{"formula": "GeLa3Ni3", "sg": "C2/m", "xc": "DFT-r2SCAN", "number of 5d electrons per lanthanum atom in filled states": 2.3, "occupied La 5d band center relative to the Fermi level [eV]": -1.98, "number of 4f electrons per lanthanum atom in filled states": 0.2, "occupied La 4f band center relative to the Fermi level [eV]": -1.53, "number of 3d electrons per nickel atom in filled states": 8.9, "occupied Ni 3d band center relative to the Fermi level [eV]": -1.80}